Simulation summary

MACE-MPA-0 (machine-learned potential) gives Ti4AlC2As (P-6m2, no. 187) (+3% strain applied along the [1-100] axis) a strain energy E_s of 7.836 meV/atom and a σ_uniaxial (tensile > 0) of 6.165 GPa. PET-OMat-S (machine-learned potential) predicts that ZrSi5C3Ge3 (Pm, no. 6) has an atomic volume of 15.7 Å³/atom.